DFT results

## NiCoPI (P3m1)
PET-OMat-S (machine-learned potential) results
stiffness matrix element C11: 88.55 GPa
stiffness matrix element C12: 45.68 GPa
stiffness matrix element C13: 16.66 GPa
stiffness matrix element C33: 25.34 GPa
stiffness matrix element C44: -1.85 GPa

## LuYAu6 (R-3m)
MACE-MPA-0 (machine-learned potential) results
stiffness matrix element C11: 140.0 GPa
stiffness matrix element C12: 87.63 GPa
stiffness matrix element C13: 71.72 GPa
stiffness matrix element C33: 156.3 GPa
stiffness matrix element C44: 8.57 GPa

## AlNiCoCu (F-43m)
PET-OMat-S (machine-learned potential) results
remark: not the ground state
stiffness matrix element C11: 157.1 GPa
stiffness matrix element C12: 164.6 GPa
stiffness matrix element C44: 124.6 GPa

## Zn2RbAsS (I-4m2)
PET-MAD-S 1.6 (machine-learned potential) results
remark: doubtful: the cell is unstable against strain in DFT
stiffness matrix element C11: 78.44 GPa
stiffness matrix element C12: 32.41 GPa
stiffness matrix element C13: 16.44 GPa
stiffness matrix element C33: 100.4 GPa
stiffness matrix element C44: -1.87 GPa

## In2Au3Pd3 (R-3m)
MACE-MPA-0 (machine-learned potential) results
stiffness matrix element C11: 172.3 GPa
stiffness matrix element C12: 109.6 GPa
stiffness matrix element C13: 72.59 GPa
stiffness matrix element C33: 123.5 GPa
stiffness matrix element C44: 11.21 GPa

## Au5Al (R32)
PET-OMat-S (machine-learned potential) results
stiffness matrix element C11: 128.2 GPa
stiffness matrix element C12: 139.7 GPa
stiffness matrix element C13: 117.6 GPa
stiffness matrix element C33: 166.5 GPa
stiffness matrix element C44: -15.99 GPa

## LiCu2 (I4/mmm)
PET-OMat-S (machine-learned potential) results
stiffness matrix element C11: 59.10 GPa
stiffness matrix element C12: 85.67 GPa
stiffness matrix element C13: 62.81 GPa
stiffness matrix element C33: 93.44 GPa
stiffness matrix element C44: 53.64 GPa

## PdCo4Ni5 (P4/m)
MACE-MPA-0 (machine-learned potential) results
stiffness matrix element C11: 224.9 GPa
stiffness matrix element C12: 179.2 GPa
stiffness matrix element C13: 165.2 GPa
stiffness matrix element C33: 275.4 GPa
stiffness matrix element C44: 112.2 GPa

## MoTiC (R3m)
GGA-PBE results
remark: doubtful: the cell is unstable against strain in DFT
stiffness matrix element C11: 328.1 GPa
stiffness matrix element C12: 103.3 GPa
stiffness matrix element C13: 151.4 GPa
stiffness matrix element C33: 296.4 GPa
stiffness matrix element C44: -38.15 GPa

## Zn4As2S (P4/mmm)
PET-OMat-S (machine-learned potential) results
stiffness matrix element C11: 107.3 GPa
stiffness matrix element C12: 23.01 GPa
stiffness matrix element C13: 28.14 GPa
stiffness matrix element C33: 119.7 GPa
stiffness matrix element C44: 27.48 GPa

## gamma-Fe
GGA-PBE results
remark: not the ground state
stiffness matrix element C11: 337.7 GPa
stiffness matrix element C12: 148.7 GPa
stiffness matrix element C44: 184.2 GPa
measured: C11 154 GPa (γ (fcc), single crystal, 1428 K, adiabatic, approximate), C12 122 GPa (γ (fcc), single crystal, 1428 K, adiabatic, approximate), C44 77 GPa (fcc, 1428 K)

## SnTaRu2 (Fm-3m)
MACE-MPA-0 (machine-learned potential) results
remark: doubtful: the cell is unstable against strain in DFT
stiffness matrix element C11: 163.0 GPa
stiffness matrix element C12: 212.5 GPa
stiffness matrix element C44: 116.5 GPa

## WP (P63mc)
PET-MAD-S 1.6 (machine-learned potential) results
stiffness matrix element C11: 126.5 GPa
stiffness matrix element C12: 75.76 GPa
stiffness matrix element C13: 125.4 GPa
stiffness matrix element C33: 385.1 GPa
stiffness matrix element C44: 0.24 GPa

## spinel Ni2MgO4
MACE-MPA-0 (machine-learned potential) results
stiffness matrix element C11: 151.0 GPa
stiffness matrix element C12: 162.8 GPa
stiffness matrix element C44: 89.18 GPa

## Ta (Fm-3m)
SevenNet-l3i5 (machine-learned potential) results
remark: doubtful: the cell is unstable against strain in DFT
stiffness matrix element C11: 181.1 GPa
stiffness matrix element C12: 180.2 GPa
stiffness matrix element C44: -14.87 GPa

## MoSiC2 (P-4m2)
SevenNet-l3i5 (machine-learned potential) results
remark: doubtful: it relaxed to a cell whose proportions differ from the given one's by over 8%
stiffness matrix element C11: 362.5 GPa
stiffness matrix element C12: 93.50 GPa
stiffness matrix element C13: 220.2 GPa
stiffness matrix element C33: 406.0 GPa
stiffness matrix element C44: -13.27 GPa